DFT results

crystal  space group  theory  remark  energy of mixing from Au5CuSn6 and Ag5CuSn6 in the R-3 structure [meV/atom]
Ag4AuCuSn6  #148  optB88-vdW  doubtful: it includes the strain energy of another functional's geometry  1.666